First-principles data

According to HSE06, PbSi2Ge3 in No. 20 has a computed band gap of 0.58 eV.
According to rev-vdW-DF2, MgCdGe2O4 in Pmm2 has a computed band gap of 0.38 eV.
At the OFR2 level, CsCl-type cobalt monosilicide (-0.5% uniaxial strain parallel to [111]) shows a computed band gap of 0.00 eV.
According to HSE06, SrCuSb in P63/mmc (on the lattice of CaCuSb) has a computed band gap of 0.29 eV.
According to evGW0@PBEsol, Cu3AuS2 in R32 (+4.5% uniaxial strain along [0001], other dimensions held) (remark: doubtful: the step to a band edge, which was taken from another method's bands, may not hold here) has a computed band gap of 1.75 eV.
According to LAK, TiSrBaSe4 in No. 11 has a computed band gap of 2.25 eV.
According to LDA, ordered Ga0.6Al0.4P0.2Sb0.8 in No. 160 has a computed band gap of 0.00 eV.
At the LDA level, LaHg2Al in Fm-3m shows a computed band gap of 0.00 eV.
According to HSE06, In3YLa2S6 in No. 12 (biaxially strained by +2.25% in the (010) plane, cell otherwise fixed) has a computed band gap of 2.08 eV.
According to WC, double perovskite barium iron molybdenum oxide in No. 225 has a computed band gap of 0.00 eV.
According to PBEsol+DMFT, FeRuNaP2 in No. 22 (ordered, space group I-4m2) has a computed band gap of 0.00 eV.
According to HSE06, Bi2ZnHf6 in No. 189 has a computed band gap of 0.00 eV.
According to HSE06, MgTaO3 in Cmcm has a computed band gap of 0.00 eV.
According to PBEsol+SOC, ZnCaPH in No. 186 has a computed band gap of 0.72 eV.
According to HISS, Ni5Co6Ir in No. 65 (uniaxial strain ∥ [001]: +4.5%, transverse dimensions constant) has a computed band gap of 0.00 eV.
According to PBEsol, NiCo2Fe3 in No. 164 has a computed band gap of 0.00 eV.
According to HSEsol, Ti2Ca2As2OCl2 in No. 139 (+1.5% isotropic strain within the (001) plane) has a computed band gap of 0.00 eV.
At the r²SCAN level, MgCdSc3Ag in I4/mmm (+2% biaxial strain in the (110) plane) shows a computed band gap of 0.00 eV.
At the r²SCAN level, Hf2Au2Al3Ga in Fmmm shows a computed band gap of 0.00 eV.
According to r²SCAN, ZnPb3S4 in No. 31 (constrained to the Pb3SnS4 lattice) has a computed band gap of 1.27 eV.
At the HSE06 level, Sc2BiSe in Pmmn shows a computed band gap of 0.00 eV.
According to PBEsol, AlIn6As6P in No. 160 has a computed band gap of 0.00 eV.
At the HSE06 level, InTi4SiC2 in No. 187 shows a computed band gap of 0.00 eV.
At the HSE03 level, Cu6CAs2 in No. 162 (pressure: 10 GPa) shows a computed band gap of 0.00 eV.
At the r²SCAN level, RuLa3Mg in No. 221 shows a computed band gap of 0.00 eV.
At the rMS-RPBEl level, Ta3TiC2Pb2 in No. 156 (constrained to the Ta3TiC2Ge2 lattice) shows a computed band gap of 0.00 eV.
According to HISS, Co2Ru2GeSi in P4mm (remark: doubtful: the cell isn't fully relaxed) has a computed band gap of 0.00 eV.
According to DSH, C4H10N4O2 in No. 14 has a computed band gap of 7.98 eV.
According to HSE06, Ag2Co4WTi in No. 115 has a computed band gap of 0.00 eV.
According to DD-r2SCANH, ZrAu3NaTe4 in No. 111 (-2.4% isotropic strain within the (100) plane) has a computed band gap of 1.46 eV.
According to HSE06, AgLaSrSe3 in No. 12 has a computed band gap of 1.74 eV.
According to HSE03, α-elemental boron in No. 166 has a computed band gap of 1.86 eV. As measured, B (β-rhombohedral, R-3m) has a band gap of 1.5 eV (approximate).